rev-vdW-DF2 gives the Pd₂P (010) surface (Cmc2₁) (film 8.3 angstroms in thickness) (remark: doubtful: it includes the strain energy of another functional's geometry) a surface formation energy of 1.24 J m-2.
DFT-PBEsol predicts that the In₄Ni₃ (001) surface (C2/m) (film 14.7 angstroms in thickness) has a surface formation energy of 1.10 J m-2.
DFT (LDA) predicts that the HfGeN₂O (010) surface (Cc) (film 12.3 angstroms in thickness) (remark: doubtful: it includes the strain energy of another functional's geometry) has a surface formation energy of 1.61 J m-2.
DFT-HSE06 predicts that the CuPtLa₃ (010) surface (C2/m) (film 6.1 angstroms in thickness) (remark: doubtful: it includes the strain energy of another functional's geometry) has a surface formation energy of 0.98 J m-2.
DFT-PBEsol predicts that the (11-20) surface of In5N2As2Sb (R3m) (4.0 Å film) has a surface formation energy of 0.26 J m-2.
r2SCAN+D3(BJ)-ATM+SOC predicts that the PtIrTi (112̄0) surface (P6₃/mmc) (film 8.7 angstroms in thickness) (remark: doubtful: it includes the strain energy of another functional's geometry) has a surface formation energy of 2.32 J m-2.
DFT-HSE06 gives the (100) surface of Co2Pt (C2/m) (7.7 Å film) (remark: doubtful: it includes the strain energy of another functional's geometry) a surface formation energy of 1.75 J m-2.
optB86b-vdW predicts that the Cd₃MgSTe₃ (112̄0) surface (P3m1) (film 11.1 angstroms in thickness) (remark: doubtful: it includes the strain energy of another functional's geometry) has a surface formation energy of 0.30 J m-2.